Computed values

[DFT (r2SCAN)] BaSrHfSe4 [Pm] (remark: doubtful: the cell and its end members may not have kept one structure): energy of mixing from Ba2HfSe4 and Sr2HfSe4 in the P21/m structure = 11.38 meV/atom